* SiC(110) [F4̄3m]/half-Heusler LiAlGe(110) interface: r²SCAN+rVV10 with HSE06 band edges valence-band edge of the film above that of the substrate -1.81 eV, conduction-band edge of the film above that of the substrate 0.09 eV
* lead occupying the silicon site at the interface of GaP grown on (001)-oriented silicon, 0.84 × 10¹⁴ atoms per square centimeter: r²SCAN segregation energy from bulk Si -0.08 eV, band offset shift (GaP − Si) 0.06 eV
* zinc-blende BN(110)/CaF2-type NiSi₂(110): r²SCAN+rVV10 (remark: an idealized interface; this method failed its lab check) frozen-ion inverse interfacial capacitance -1.5 m²/F, extra SiO₂-equivalent thickness with electronic screening only -0.5 Å
* rhombohedral KLuS₂(0001)/tetragonal NdOBr(001): r²SCAN+rVV10 ideal work of separation (W_sep) 0.16 J m⁻², shortest nearest-neighbor distance across the interface 3.47 Å, interfacial dipole shift -0.70 eV